According to ωB97M-V//ωB97X-D3(BJ), the gas-phase dissociative ionization e⁻ + ZnPh2 → ZnPh⁺ + Ph + 2 e⁻ (remark: not checked against measurements) has a thermochemical threshold at 0 K of 10.68 eV. At the CCSD(T)//ωB97X-D3(BJ) level, the dissociative (e,2e) reaction of gas-phase GeH2I2 leading to neutral GeHI2 and the H⁺ ion (remark: not checked against measurements) shows a thermochemical threshold at 0 K of 16.87 eV. At the PBE0-D3(BJ)//ωB97X-D3(BJ) level, the gas-phase dissociative ionization e⁻ + 1,3-C4F6 → CF2CFCCF2⁺ + F + 2 e⁻ (parent molecule: hexafluoro-1,3-butadiene) shows a thermochemical threshold at 0 K of 12.85 eV. At the RPBE//rev-vdW-DF2 level, the reaction Rh(acac)(cod)* → Rh(CH3C(O)CHC(CH2)O)(cod)* + H* on Rh(111) precovered with 1.3 acac per nm² (1.57 nm² cell, acac: acetylacetonate, cod: 1,5-cyclooctadiene) (remark: any barrier to entering the layer is left out) shows a transition-state energy relative to the gas-phase reactant of 2.03 eV. At the ωB97M-V//r2SCAN+rVV10 level, the reaction [C4H12NSi]* + Mo(PhEt)2 → [C4H12NSi]Mo(PhEt)* + PhEt (Mo(PhEt)2 = bis(ethylbenzene)molybdenum) at a full inhibitor layer of bis(dimethylamino)dimethylsilane (bound by SiMe2(NMe2)2 + H* → SiC4H12N* + C2H7N; 2.1 per nm²), less one molecule per cell, on amorphous SiO2 with 4.1 OH per 100 Å² of surface (1.45 nm² supercell) (remark: not checked against measurements; one patch of a glass that a learned potential made; the reference layer relaxed to a lower form; the slab has a lower form) shows an E(adsorbed products) − E(separated reactants) of 0.95 eV and a reaction energy from the separated reactants to the separated products of 1.60 eV. At the DFT-HSE06 level, Pca2_1 ZrO2:(Al,Y) with 3.12% Al and 3.12% Y on the cation sublattice and 1.56% charge-compensating V_O on the O sublattice (zero pressure, one Zr30AlYO63 SQS) (remark: not checked against measurements) shows a theoretical energy band gap (counting any defect levels) of 5.27 eV. At the DFT-PBEsol level, the jump of one matrix iridium atom into an adjacent vacant iridium site in iridium (No. 225) (jump distance 2.72 Å, fractional displacement (0, 0.5, 0.5)) (remark: not checked against measurements) shows a migration barrier of 2.79 eV. According to r2SCAN+rVV10, an O vacancy near the interface of amorphous HfO2 on monolayer WSe2 (within a-HfO2, 3.5 Å beyond interface 2, first shell of 4 Hf) (remark: one site in one model; one charge is only metastable; not converged with the cell's size; the same calculation in HSE06 missed its lab check) has an ε(+1/0) − E_VBM (monolayer WSe2) of 1.42 eV. According to HSE06-D3//r2SCAN+rVV10, SiMe4 adsorbed on a free monolayer of MoS2, with one top S in 16 missing (adsorbed as the whole molecule, 0.72 per square nanometre) (remark: not checked against measurements) has an E_ad (negative values indicate attraction to the surface) of -0.61 eV. According to DFT-r2SCAN, Hf0.5Zr0.5O2 (polar orthorhombic Pca2₁) doped with Sc on 12.5% of the cation sublattice and charge-balanced by vacancies on 3.12% of O sites ((111) film, biaxial strain ε = +2%, one quasi-random cation arrangement in a Hf14Zr14Sc4O62 cell) (remark: not checked against measurements; the polar phase is strongly distorted) has an a lattice parameter of 5.277 Å, a b-axis lattice constant of 5.096 Å and a c-axis length of 5.125 Å. At the ωB97M-V/SMD//B3LYP-D4 level, the aqueous-phase reaction of H2O with SiH2(OH)-SiF3 (Si cluster model) that breaks the Si-Si bond (extra explicit H2O: 3, medium: pure water, mechanism: associative) (remark: this method missed its lab check; the vibrations don't confirm a saddle) shows an electronic energy of the first saddle point (Si–O bond formation) measured from the separated reactants of -20.5 kJ/mol. At the ωB97M-V/SMD//B3LYP-D4 level, the conversion of H2O2 and SiHF(OH)2 to H2O and SiF(OH)3 in an aqueous medium (undissociated species, c = 1 mol/L, pure H2O as implicit solvent only) (remark: checked against only a few measurements) shows a ΔG of reaction (25 °C) of -444.2 kJ/mol and an electronic reaction energy of -461.1 kJ/mol. At the r2SCAN ΔSCF on r2SCAN+rVV10 geometries level, a C atom (in C8H10O2Ru; bonded to 3 C and Ru; one of 2 alike) of the adsorbed product of the step Ru(dmbd)(CO)3 → Ru(dmbd)(CO)2* + CO* (dmbd = 2,3-dimethylbutadiene) on bare Pt(111) surface (θ = 0.94 nm⁻²) (remark: not checked against measurements; the program warned about the relaxation's electronic state; the product may have lower forms) shows an initial-state part of the C 1s shift (relative to C bonded to 3 C and Ru in gaseous Ru(dmbd)(CO)3, after adding the adsorbate-free surface's work function) of 1.25 eV. According to DFT-r2SCAN, Ti_Al at the Σ3 (112)[1-10] STGB in CsCl-type RhAl (one impurity atom per 0.87 nm²) (remark: not checked against measurements) has an energy of the solute at its most stable segregation site minus that on a substitutional site in bulk RhAl of -0.23 eV. At the ωB97M-V//PBE0-D3(BJ) level, the gas-phase reaction In(NHMe)3 → InH(NHMe)2 + HN=CH2 (remark: not checked against measurements) shows a ΔH‡_298K for a single step of 165.7 kJ/mol, a one-step activation free energy at 298 K and 1 bar of 169 kJ/mol, a one-step activation free energy at 500 K and 1 bar of 170 kJ/mol and a one-step activation free energy at 700 K and 1 bar of 171 kJ/mol. According to DFT-HSE06, carbon at an interstitial site in beta-trisilicon tetranitride (charge 0, spin 1, about Cs symmetry, nucleus: N with 3 Si at 1.71 to 1.73 Å, 3.92 Å from the atom with the most spin) has an isotropic hyperfine parameter A_iso of ¹⁴N of 2.48 MHz, a ¹⁴N anisotropic hyperfine constant b (A∥ = a + 2b) of 0.44 MHz, a ¹⁴N NQCC of -2.37 MHz, an EFG asymmetry (V_xx − V_yy)/V_zz of 0.07, a local spin population from Voronoi analysis of 0.015 electrons and an atomic s spin population ρ_s (PAW sphere) of 0.002 electrons.